{"formula": "NaTe₃V", "sg": "C222₁", "xc": "DFT (r2SCAN)", "formation energy [eV atom⁻¹]": -0.47}
{"formula": "B₂Co₂In", "sg": "Cmmm", "xc": "hybrid DFT (HSE06)", "computed bandgap energy [eV]": 0.00}
{"formula": "CMoNZr", "sg": "P31m", "xc": "DFT (r2SCAN)", "density [g/cc]": 7.285, "mean nearest-neighbour distance [Å]": 2.092, "length of lattice vector a [Å]": 5.323, "lattice constant c [Å]": 5.941, "avg. 1NN shell distance (Zr site) [Å]": 2.273}
{"formula": "AsIn₂P", "sg": "P3m1", "case": "biaxial ε∥ = -2.4%, (0001) plane", "xc": "HSEsol", "computed minimum direct band gap [eV]": 0.729}
{"formula": "LaPdSi", "sg": "I4₁md", "xc": "DFT (r2SCAN)", "length of lattice vector a [Å]": 4.282, "lattice constant c [Å]": 14.67, "density [g/cc]": 6.750, "mean nearest-neighbour distance [Å]": 2.708, "shortest La–neighbor distance in the first coordination shell [Å]": 3.212, "largest La–ligand distance in the first coordination shell [Å]": 3.285}
{"formula": "marcasite-type N₂Ru", "case": "+1.5% strain applied along the [001] axis", "xc": "DFT (PBEsol)", "total energy per atom referenced to zero strain [meV atom⁻¹]": 2.400, "uniaxial stress (tension positive) [GPa]": 5.760}
{"formula": "AlInMgTe₄", "sg": "I4̄", "xc": "DFT (PBEsol)", "formation energy [eV atom⁻¹]": -0.48}
{"formula": "Zn3Cd3Se2Te4", "sg": "P3m1", "xc": "TASK", "electron effective mass m* [m_e]": 0.17}